Calculated properties

Crystal	Symmetry	Theory	Remark	Formation energy per atom [eV per atom]
Sc2GaAl2N5	R-3m	LDA	doubtful: it includes the strain energy of another functional's geometry	-1.62
Ag3AuGeSb3	P4/mmm	PET-OMat-S (machine-learned potential)	-	0.19
Pt6Cu5As	Immm	r²SCAN	-	-0.20
Ag8Sb (silver antimonide)	I4/mmm	LDA	doubtful: it includes the strain energy of another functional's geometry	0.05
Sc2Zn3Si (scandium zinc silicide)	Fmmm	r²SCAN	-	-0.52
MgHg4SeTe4	Imm2	MACE-MPA-0 (machine-learned potential)	-	-0.35
TiPdGe	P63mc	PBEsol	-	-0.70
RbAlSbH	R3m	MACE-MPA-0 (machine-learned potential)	-	-0.37
UPtGe (uranium platinum germanide)	Imm2	PBEsol	-	-0.56
SrAgBi	Pnma	HSE06	doubtful: it includes the strain energy of another functional's geometry	-0.69
CaCdV2O7 (calcium cadmium vanadium oxide)	C2	r²SCAN	-	-2.59
Hf3TiS5Se3	Cm	r2SCAN+D3(BJ)	doubtful: it includes the strain energy of another functional's geometry	-1.67